DFT results

amorphous Si3N4 with 4.3 NH2 and 4.3 NH per nm², reaction MeSH → SMe* + H* (by S-H scission, opening one of the surface's Si-N bonds; MeSH = methanethiol), 1.16 nm² cell, gas at 10 Pa / transition-state theory on ωB97M-V//r2SCAN+rVV10 (remark: r2SCAN+rVV10 missed its lab check on sticking probabilities; its edge-sharing tetrahedra may be unusually reactive; one patch of a glass that a learned potential made; the slab has a lower form; with estimated vibrations) / Arrhenius activation energy of the reaction from the adsorbed state at 250 °C: 0.78 eV / log10 of the first-order rate constant for reaction of the adsorbed species, in s⁻¹, at 250 °C: 5.6 / log10 k$_{r}$ (reverse reaction, k$_{r}$ in s⁻¹) at 250 °C: 6.8 / log10 of the forward turnover frequency in s⁻¹ at 250 °C, neglecting the reverse reaction: -1.3
a-SiO$_{2}$ slab with 4.1 surface OH per nm², reaction [C2H3O2]* + MoF6 → F* + [C2H3O2]MoF5 at a full inhibitor layer of acetic acid (bound by AcOH + OH* → C2H3O2* + H2O; 3.4 per nm²), less one molecule per cell,, 1.45 nm² supercell, gas pressure 10 Pa / transition-state theory on rev-vdW-DF2//r2SCAN+rVV10 (remark: not checked against measurements; from a constrained structure, not a true saddle; one patch of a glass that a learned potential made; the slab has a lower form; with estimated vibrations) / Arrhenius activation energy of the reaction from the adsorbed state at 400 °C: 0.83 eV / log10 of the first-order rate constant for reaction of the adsorbed species, in s⁻¹, at 400 °C: 7.0 / log10 k$_{r}$ (reverse reaction, k$_{r}$ in s⁻¹) at 400 °C: 1.2 / log10 of the reaction probability at 400 °C: -9.7
a-Al$_{2}$O$_{3}$ slab with 7.2 surface OH per nm², reaction [C6H6N]* + MoCl5 → Cl* + [C6H6N]MoCl4 at a full inhibitor layer of aniline (bound by aniline + OH* → C6H6N* + H2O; 4.5 per nm²), 1.11 nm² supercell, gas pressure 10 Pa / transition-state theory on r2SCAN+rVV10 (remark: not checked against measurements; a higher saddle may lie on the way; from a constrained structure, not a true saddle; one patch of a glass that a learned potential made; the constraint may raise the top; the slab has a lower form; with estimated vibrations) / Arrhenius activation energy of the reaction from the adsorbed state at 400 °C: 2.37 eV / base-10 logarithm of the Arrhenius A factor for reaction from the adsorbed precursor state in s⁻¹ at 400 °C: 10.3 / log10 of the first-order rate constant for reaction of the adsorbed species, in s⁻¹, at 400 °C: -7.4 / log10 of the reaction probability at 400 °C: -20.2
Si(100)-(2×1):H with one H per dimer atom, reaction Si-H* + SiCl4 → Si-Cl* + SiHCl3, 1.18 nm² supercell, gas pressure 10 Pa / transition-state theory on rev-vdW-DF2//r2SCAN+rVV10 (remark: this method missed its lab check on sticking probabilities) / Arrhenius activation energy of the reaction from the adsorbed state at 250 °C: 1.51 eV / log10 of the first-order rate constant for reaction of the adsorbed species, in s⁻¹, at 250 °C: -2.5 / log10 k$_{r}$ (reverse reaction, k$_{r}$ in s⁻¹) at 250 °C: -3.7 / log10 of the reaction probability at 250 °C: -16.3
clean Ru(0001), reaction Ru(EtCp)2 → C14H17Ru* + H* (by C-H scission; Ru(EtCp)2 = bis(ethylcyclopentadienyl)ruthenium) at a full inhibitor layer of ethanethiol (bound by EtSH → C2H5S* + ½ H2; 6.3 per nm²), less one molecule per cell,, 1.57 nm² supercell, gas pressure 10 Pa / transition-state theory on optB88-vdW//r2SCAN+rVV10 (remark: not checked against measurements; an unconfirmed saddle; with estimated vibrations) / Arrhenius activation energy of the reaction from the adsorbed state at 250 °C: 0.99 eV / log10 of the first-order rate constant for reaction of the adsorbed species, in s⁻¹, at 250 °C: 3.3 / log10 k$_{r}$ (reverse reaction, k$_{r}$ in s⁻¹) at 250 °C: 9.1 / log10 of the reaction probability at 250 °C: -8.5
a-HfO$_{2}$ slab with 6.7 surface OH per nm², reaction [C2H5O]* + HfI4 → I* + [C2H5O]HfI3 at a full inhibitor layer of ethanol (bound by EtOH + OH* → C2H5O* + H2O; 5.9 per nm²), less one molecule per cell,, 1.19 nm² supercell, gas pressure 10 Pa / transition-state theory on rev-vdW-DF2//r2SCAN+rVV10 (remark: not checked against measurements; a lower path may exist; from a constrained structure, not a true saddle; one patch of a glass that a learned potential made; the top may be a constrained point on the way into the layer; with estimated vibrations) / Arrhenius activation energy of the reaction from the adsorbed state at 250 °C: 0.72 eV / log10 of the first-order rate constant for reaction of the adsorbed species, in s⁻¹, at 250 °C: 5.1 / log10 of the reaction probability at 250 °C: -7.2
bare W(110), reaction Mo(CO)6 → Mo(CO)5* + CO* at a full inhibitor layer of 2,2,6,6-tetramethyl-3,5-heptanedione (enol) (bound by Hthd → C11H19O2* + ½ H2; 1.3 per nm²), 1.48 nm² cell, gas at 10 Pa / transition-state theory on optB88-vdW//r2SCAN+rVV10 (remark: not checked against measurements; from a constrained structure, not a true saddle; its electronic state is in doubt; the rate leaves out the wait in a deeper state, so may be far too fast; the top may be a constrained point on the way into the layer; with estimated vibrations) / Arrhenius activation energy of the reaction from the adsorbed state at 250 °C: 1.30 eV / log10 of the first-order rate constant for reaction of the adsorbed species, in s⁻¹, at 250 °C: -2.1
a-TiO$_{2}$ slab with 4.1 surface OH per nm², reaction C5H13O3Si* + H2O → C5H14O3Si + OH* at a full inhibitor layer of trimethoxy(propyl)silane (bound by Si(nPr)(OMe)3 + H* → SiC5H13O2* + CH4O; 2.0 per nm²), 1.46 nm² supercell, gas pressure 10 Pa / transition-state theory on rev-vdW-DF2//r2SCAN+rVV10 (remark: r2SCAN+rVV10 missed its lab check on layers' densities and losses; one patch of a glass that a learned potential made; the reference surface relaxed to a lower form; with estimated vibrations) / Arrhenius activation energy of the reaction from the adsorbed state at 250 °C: 1.13 eV / log10 of the first-order rate constant for reaction of the adsorbed species, in s⁻¹, at 250 °C: 1.8 / log10 k$_{r}$ (reverse reaction, k$_{r}$ in s⁻¹) at 250 °C: 11.0 / Arrhenius activation energy for desorption of the gaseous product at 250 °C: 0.91 eV / log10 of the rate coefficient for desorption of the gaseous product in s⁻¹ at 250 °C: 10.7 / log10 of the reaction probability at 250 °C: -8.7